First-principles data

We ran r2SCAN meta-GGA on B1 Ga1 Li2 O4 (space group Pmn2_1) and found that its calculated band gap is 4.7 eV.
When Cl3 Li4 Nb1 S2 (space group P6_3/mmc) is calculated with r²SCAN+rVV10, the formation energy is -1.9 eV/atom.
We ran vdW-DF-cx on F3 H3 O3 Sm2 (space group P-6) (remark: 4f moments left out) and found that its net magnetic moment is 0.0 μB/atom.
When Cs2Sn2O3 (space group Pnma) is calculated with HSEsol, the calculated least direct gap is 3.41 eV, the calculated band gap with spin-orbit coupling is 3.39 eV, the density is 4.87 g/cm³ and the energy above competing phases is -60 meV/atom. Experimentally, it has a density of 4.84 g/cm³ (orthorhombic).